First-principles data

ωB97X-D3(BJ) gives gaseous Hacac⁺ (doublet, cation of: acetylacetone (enol)) a Hirshfeld charge on the O atom that bears no H of -0.13 e, a lowest Hirshfeld spin population on one CH3 group of 0.00, a highest Hirshfeld spin population on one CH3 group of 0.02, a lowest Hirshfeld spin population on one C atom that bears no H of 0.01, a highest Hirshfeld spin population on one C atom that bears no H of 0.07 and a Hirshfeld spin population on the OH group of 0.14.